Calculated properties

- CaAl2Si2-type Mg₂BaAs₂, missing magnesium atom (V_Mg): DFT-HSE06 (1-/2-) level relative to the valence band maximum 0.54 eV, (1-/2-) level's depth below the conduction band minimum 1.13 eV
- C40 chromium disilicide in P6₂22, substitutional arsenic on the silicon site (As_Si): r²SCAN with HSE06 band edges (1+/0) level relative to the valence band maximum 1.03 eV, donor ionization energy (1+/0) 0.35 eV
- SrGa2Ge2O8 in P21/c, Si on Ga's site, site 4e at 0.07 0.69 0.05: DD-RSH-CAM (remark: further charges may be stable) (1+/1-) level relative to the valence band maximum 7.06 eV, (1+/1-) level's depth below the conduction band minimum 0.55 eV
- monoclinic strontium thiocyanate (Sr(SCN)₂) in C2/c, substitutional oxygen on the nitrogen site (O_N): DFT-HSE06 (1+/0) level relative to the valence band maximum 2.54 eV, donor ionization energy (1+/0) 2.47 eV, acceptor ionization energy (0/1-) 3.38 eV, (0/1-) level's depth below the conduction band minimum 1.62 eV
- monoclinic bismuth(III) oxide (Bi₂O₃) in P2₁/c, missing oxygen atom (V_O), 4e (0.22, 0.56, 0.57): r²SCAN with HSE06 band edges (2+/0) level relative to the valence band maximum 2.11 eV, (2+/0) level's depth below the conduction band minimum 1.23 eV, (0/2-) level relative to the valence band maximum 2.54 eV, (0/2-) level's depth below the conduction band minimum 0.79 eV
- monoclinic IGZO (InGaZnO₄) in P2/m, magnesium–tungsten complex (Mg_Zn–W_In), long-range-ordered alloy: PBE0 (remark: Mg_Zn–W_In(+3) may not be converged) (3+/2+) level relative to the valence band maximum 2.43 eV
- wurtzite BeO in P63mc, vacancy of Be next to a vacancy of Be: PBE0 (remark: v_Be–v_Be(-3) may not be converged; v_Be–v_Be can rearrange into a lower defect) (2-/3-) level relative to the valence band maximum 3.27 eV
- monoclinic zirconium dioxide in P2₁/c, zirconium self-interstitial (Zrᵢ): DFT-HSE06 (remark: further charges may be stable) (1+/0) level relative to the valence band maximum 4.58 eV, donor ionization energy (1+/0) 0.63 eV